Task: estimate the PET-OMat-S+D3(BJ) (machine-learned potential) result for V$_2$MgI$_6$ in C2/m.
Answer: E$_{form}$ -0.94 eV atom⁻¹

Task: estimate the HSE06 result for WAlS4 in Cmmm.
Answer: density of states N(E) averaged over approximately E$_F$ ± 0.2 eV 0.437 states/eV per atom

Task: estimate the r2SCAN result for Cd$_4$PbTe$_2$Se$_3$ in Cm.
Answer: lowest optical phonon frequency at Γ (imaginary shown as negative) 25.48 1/cm

Q: What does r2SCAN give for W3S8O in Cmmm?
A: The volume per atom is 26.3 Å³/atom.

Q: What does PBEsol on HSE06 bands with spin–orbit coupling give for InBPSb in R3m (-1% [0001] uniaxial strain)?
A: The directionally averaged electron mobility at 300 K is 317.8 cm²/(V s), the longitudinal electron mobility (parallel to stress, 300 K) is 326.6 cm²/(V s), the μ$_n$ (⊥ stress, avg., 300 K) is 313.4 cm²/(V s), the hole mobility at 300 K averaged over x, y and z is 1120 cm²/(V s) and the μ$_p$ (⊥ stress, avg., 300 K) is 1484 cm²/(V s).

Q: What does PBEsol on HSE06 bands with spin–orbit coupling give for TiSi2C3 in P3m1 (-3% uniaxial strain along [0001])?
A: The hole mobility at 300 K averaged over x, y and z is 155.9 cm²/(V s), the longitudinal hole mobility μ$_h$ (along the stress, T = 300 K) is 185.0 cm²/(V s) and the μ$_p$ (⊥ stress, avg., 300 K) is 141.3 cm²/(V s).

In experiments on unstrained Rh3Ti (Pm-3m), the band gap is 0 eV (a metal, no gap).
Q: What does PBEsol give for L12 Rh$_3$Ti (+1.5% [111] uniaxial strain)?
A: The theoretical band gap is 0.00 eV.

Q: What does r2SCAN give for RbLi2BN2 in I4/mmm?
A: The volumetric mass density is 3.072 g/cm^3, the mean NN distance is 1.893 Å, the cell parameter a is 4.059 Å, the c-axis length is 9.068 Å and the avg. NN distance at the Rb site (22 neighbors) is 3.070 Å.

Task: estimate the GFN1-xTB (tight binding) result for HfSi$_3$C$_4$ in R3m (remark: doubtful).
Answer: hole effective mass (harmonic mean over directions) 2.301 m_e

Q: What does PBEsol give for Cs2Te5 in C2/m?
A: The bulk modulus B is 18 GPa.

Task: estimate the RPA@r2SCAN result for RbIrS2 in P-3m1.
Answer: E$_{form}$ -0.86 eV atom⁻¹

Q: What does PBEsol give for Hf2Au3Ag in P4mm?
A: The E$_{form}$ is -0.49 eV atom⁻¹.

Task: estimate the r2SCAN result for Lu$_2$Ge$_2$O$_7$ in C2/m (fixed Lu$_2$Si$_2$O$_7$ cell) (remark: without LO-TO splitting).
Answer: top zone-centre optical mode 1043 1/cm

Experimentally, KNbO3 (Amm2) has an electronic permittivity of 4.69, a refractive index of 2.3 and a size of the birefringence of 0.1478 (single crystal).
Task: estimate the r2SCAN result for KNbO3 in R-3.
Answer: lowest optical phonon frequency at Γ (imaginary shown as negative) 116.8 1/cm, average high-frequency dielectric constant 3.588, zero-frequency electronic refractive index (directional average) 1.894 and n$_e$ − n$_o$ -0.322

Task: estimate the PBEsol result for ZnAuHf$_4$N$_2$ in P$\bar{6}$m2.
Answer: density of states N(E) averaged over approximately E$_F$ ± 0.2 eV 0.457 states/eV per atom, G$_{Hill}$ 82.23 GPa, Hill-averaged Young's modulus 212.2 GPa, elastic stiffness c11 295.1 GPa, elastic stiffness c12 104.0 GPa and elastic stiffness c13 109.8 GPa

Q: What does PBEsol give for Cs5H3F2 in C2/m (+2.4% biaxial strain in the (001) plane, other dimensions held)?
A: The lowest optical phonon frequency at Γ (imaginary shown as negative) is 29.70 1/cm, the average high-frequency dielectric constant is 2.849 and the zero-frequency electronic refractive index (directional average) is 1.688.